crystal & symmetry & system & theory & remark & result \\
\hline
FeCoPt & P$\bar{6}$m2, hexagonal & (11$\bar{2}$0) facet, slab thickness = 10.2 Å & AM05 & doubtful: it includes the strain energy of another functional's geometry & surface energy 2.41 J/m2 \\
In$_6$Te$_2$SeS$_{12}$ & I4/m, tetragonal & - & DFT-r2SCAN & - & formation enthalpy -0.49 eV/atom \\
CoSn$_4$ & Ccce, orthorhombic & (010) facet, slab thickness = 23.0 Å & DFT (LDA) & - & calculated energy gap 0.00 eV \\
NiSeO$_3$ (nickel selenite) & Pnma, orthorhombic & (100) facet, slab thickness = 8.8 Å & HISS & not the ground state & maximum atom-resolved spin moment 1.804 μB \\
LaPdGaAl$_2$ & Imm2, orthorhombic & (010) facet, slab thickness = 8.7 Å & DFT-PBEsol & - & surface energy 1.32 J/m2 \\
AuIn$_3$ & Pmmn, orthorhombic & - & DFT-PBEsol & - & formation enthalpy -0.11 eV/atom \\
CdZn$_2$STe$_2$ & P3m1, trigonal & - & DFT-HSE06 & - & calculated energy gap 1.56 eV \\
VMo$_4$ & R$\bar{3}$m, rhombohedral & (0001) facet, slab thickness = 17.9 Å & DFT-HSE06 & - & near-Fermi-level density of states (DOS, window half-width ≈ 0.2 eV) 0.539 states/eV per atom \\